First-principles data

According to DD-r2SCAN, a sulfur–sulfur defect pair (S_{O}–S_{O}) in monoclinic hafnium oxide (P2₁/c) (global-minimum configuration found for each charge state) (remark: not checked against measurements) has a lowest eigenvalue of the elastic dipole tensor in charge state 0 (positive for lattice expansion) of -3.1 eV, a median of the three elastic dipole tensor eigenvalues for the defect with charge 0 (positive when the crystal tends to expand) of 21.3 eV and an elastic dipole tensor, max. principal value (q = 0, > 0 for expansion) of 33.2 eV.

At the HSE06 hybrid DFT level, a boron–gallium defect pair (B_{Ga}–Gaᵢ) in gallium nitride (global-minimum configuration found for each charge state) (remark: not checked against measurements) shows an algebraically smallest eigenvalue of P_ij, the elastic dipole tensor, in the +1 charge state with E_F at the valence-band edge (positive if the crystal expands) of 11.7 eV, an elastic dipole tensor, middle principal component, q = +1, E_F at VBM, positive if the defect expands the lattice of 15.4 eV and a P_max(q = +1, E_F = E_VBM), largest eigenvalue of the elastic dipole tensor (positive = expansion) of 25.6 eV.

According to r2SCAN meta-GGA, a nitrogen–niobium defect pair (N_{O}–Nb_{Zr}) in monoclinic zirconia (global-minimum configuration found for each charge state) (remark: the supercell may bias an open shell's anisotropy; not checked against measurements) has an algebraically smallest eigenvalue of P_ij, the elastic dipole tensor, in the -1 charge state with E_F at the valence-band edge (positive if the crystal expands) of -2.4 eV, an elastic dipole tensor, middle principal component, q = -1, E_F at VBM, positive if the defect expands the lattice of 0.0 eV and a P_max(q = -1, E_F = E_VBM), largest eigenvalue of the elastic dipole tensor (positive = expansion) of 3.5 eV.

At the r2SCAN meta-GGA level, a beryllium–phosphorus defect pair (Be_{Si}–P_{C}) in 4H-silicon carbide (P6₃mc) (global-minimum configuration found for each charge state) (remark: not checked against measurements) shows a lowest eigenvalue of the elastic dipole tensor in charge state 0 (positive for lattice expansion) of 5.2 eV, a median of the three elastic dipole tensor eigenvalues for the defect with charge 0 (positive when the crystal tends to expand) of 14.5 eV and an elastic dipole tensor, max. principal value (q = 0, > 0 for expansion) of 15.1 eV.

According to DFT (PBEsol), a calcium interstitial defect in cubic yttrium oxide (Ia3̄) (lowest-energy structure on the migration pathway) (remark: not checked against measurements) has an algebraically smallest eigenvalue of P_ij, the elastic dipole tensor, in the +2 charge state with E_F at the valence-band edge (positive if the crystal expands) of 9.0 eV, an elastic dipole tensor, middle principal component, q = +2, E_F at VBM, positive if the defect expands the lattice of 9.0 eV and a P_max(q = +2, E_F = E_VBM), largest eigenvalue of the elastic dipole tensor (positive = expansion) of 11.1 eV.